DFT results

| Compound | System | Method | Remark | Result |
|---|---|---|---|---|
| clean Cu(111) | ordered monolayer of the phosphonic acid C8H19O3P (R-PO(OH)2 → RPO3* + H2, R = octyl) | r2SCAN+rVV10 on rev-vdW-DF2 geometries | this kind of calculation missed its lab check; at one density or more, includes a rearrangement of the surface | packing density with the lowest energy per molecule among 3.64, 4.55 and 5.21 4.55 molecules/nm² |
| alpha-phase Al2O3 with a clean exposed (0001) plane | ordered monolayer of the phosphonic acid C8H19O3P (R-PO(OH)2 → RPO3H* + H*, R = octyl, H* on a surface anion) | r2SCAN+rVV10 on rev-vdW-DF2 geometries | this kind of calculation missed its lab check; at one density or more, protons moved, so the layer isn't quite the equation's product; at one density or more, includes a rearrangement of the surface | packing density with the lowest energy per molecule among 2.56, 3.41 and 5.11 2.56 molecules/nm² |
| clean W(110) | ordered monolayer of the thiol C12H23F3S (R-SH → RS* + ½ H2, R = 12,12,12-trifluorododecyl) | rev-vdW-DF2 | this kind of calculation missed its lab check | packing density with the lowest energy per molecule among 3.54, 4.04 and 4.72 3.54 molecules/nm² |
| clean Mo(110) | ordered monolayer of the carboxylic acid C12H24O2 (R-COOH → RCOO* + ½ H2, R = undecyl) | BEEF-vdW on rev-vdW-DF2 geometries | this kind of calculation missed its lab check; at one density or more, a carboxylate has bent over, and binds through its carbon too | packing density with the lowest energy per molecule among 3.58, 4.09 and 4.77 3.58 molecules/nm² |
| clean anatase TiO2(101) surface | ordered monolayer of the thiol C18H38S (R-SH → RS* + H*, R = octadecyl, H* on a surface anion) | optB88-vdW on rev-vdW-DF2 geometries | this kind of calculation missed its lab check; at one density or more, not every molecule is bonded to the surface; at one density or more, protons moved, so the layer isn't quite the equation's product | packing density with the lowest energy per molecule among 2.58, 3.45 and 5.17 2.58 molecules/nm² |
| bare Ru(0001) | ordered monolayer of the phosphonic acid C12H24F3O3P (R-PO(OH)2 → RPO3H* + ½ H2, R = 12,12,12-trifluorododecyl) | r2SCAN+rVV10 on rev-vdW-DF2 geometries | this kind of calculation missed its lab check | packing density with the lowest energy per molecule among 3.17, 3.97 and 4.54 4.54 molecules/nm² |
| bare monoclinic HfO2(001) | ordered monolayer of the thiol C10H5F17S (R-SH → RS* + H*, R = 1H,1H,2H,2H-perfluorodecyl, H* on a surface anion) | rev-vdW-DF2 | this kind of calculation missed its lab check | packing density with the lowest energy per molecule among 1.9, 2.53 and 3.79 1.90 molecules/nm² |
| low-cristobalite SiO2(101) with single (non-geminal) silanols at an areal density of 4.9 nm⁻² | ordered monolayer of the silanetriol C7H10O3Si (O-H* + R-Si(OH)3 → O-Si(OH)2R* + H2O, R = benzyl) | rev-vdW-DF2 | this kind of calculation missed its lab check; the silanes aren't cross-linked | surface coverage giving the lowest energy per molecule, out of 2.45 and 4.9 2.45 molecules/nm² |
| clean Co(0001) | ordered monolayer of the alkyne C10H18 (R-C≡CH → RCC* + ½ H2, R = octyl) | optB88-vdW on rev-vdW-DF2 geometries | this kind of calculation missed its lab check | packing density with the lowest energy per molecule among 3.81, 4.76 and 5.44 4.76 molecules/nm² |
| bare monoclinic WO3(001) | ordered monolayer of the phosphonic acid C11H25O4P (R-PO(OH)2 → RPO3H* + H*, R = 11-hydroxyundecyl, H* on a surface anion) | rev-vdW-DF2 | this kind of calculation missed its lab check; at one density or more, protons moved, so the layer isn't quite the equation's product | surface coverage giving the lowest energy per molecule, out of 1.84 and 3.69 1.84 molecules/nm² |
| clean Au(111) | ordered monolayer of the phosphonic acid C12H27O3P (R-PO(OH)2 → RPO3* + H2, R = dodecyl) | rev-vdW-DF2 | this kind of calculation missed its lab check; without the herringbone reconstruction | packing density with the lowest energy per molecule among 3.43, 3.92 and 4.58 3.92 molecules/nm² |
| clean Cu2O(111) surface | ordered monolayer of the phosphonic acid C7H9O3P (R-PO(OH)2 → RPO3H* + H*, R = benzyl, H* on a surface anion) | optB88-vdW on rev-vdW-DF2 geometries | this kind of calculation missed its lab check; a non-stoichiometric surface may be more stable; at one density or more, not every molecule is bonded to the surface; at one density or more, protons moved, so the layer isn't quite the equation's product; at one density or more, includes a rearrangement of the surface | surface coverage giving the lowest energy per molecule, out of 3.23 and 4.84 3.23 molecules/nm² |